Interstitial K in In4AsP3 (P-43m) (an ordered alloy) was studied in DD-RSH-CAM, where its distance between K and its nearest neighbor In in the +1 charge state equals 2.89 Å.